Simulation summary

| Crystal | Space group | Theory | Result |
|---|---|---|---|
| Eu<sub>2</sub>SbH | P4/nmm, No. 129 | r2SCAN meta-GGA | sizes of spin moments (with spin-orbit coupling, Eu) 6.63 μB; net spin moment (with spin-orbit coupling) 13.96 μB per formula unit |
| Cs<sub>3</sub>Pb<sub>2</sub>CuF<sub>9</sub> | C2/m, No. 12 | r2SCAN+U | sizes of spin moments (with spin-orbit coupling, Cu) 0.79 μB |
| Gd<sub>3</sub>Os<sub>4</sub>Ge<sub>13</sub> | Pm-3n, No. 223 | r2SCAN meta-GGA | sizes of spin moments (with spin-orbit coupling, Gd) 7.04 μB |
| Fe<sub>2</sub>PaTiO<sub>6</sub> | P1, No. 1 | r2SCAN+U | sizes of spin moments (with spin-orbit coupling, Fe) 3.37 μB; sizes of spin moments (with spin-orbit coupling, Ti) 0.66 μB; net spin moment (with spin-orbit coupling) 1.00 μB per formula unit |
| Ni<sub>2</sub>HfSnO<sub>6</sub> | R3, No. 146 | r2SCAN+U | sizes of spin moments (with spin-orbit coupling, Ni) 1.68 μB |
| Mn<sub>2</sub>FeI<sub>6</sub> | C2/m, No. 12 | r2SCAN+U+rVV10 | sizes of spin moments (with spin-orbit coupling, Mn) 4.61 μB; sizes of spin moments (with spin-orbit coupling, Fe) 3.65 μB |
| PbMnNpO5 | P-1 | r2SCAN+U | sizes of spin moments (with spin-orbit coupling, Mn) 3.98 μB; sizes of spin moments (with spin-orbit coupling, Np) 1.06 μB; net spin moment (with spin-orbit coupling) 5.94 μB per formula unit |
| Cs4Y3NpSe8 | R-3m | r2SCAN+rVV10 | sizes of spin moments (with spin-orbit coupling, Np) 3.59 μB; net spin moment (with spin-orbit coupling) 3.88 μB per formula unit |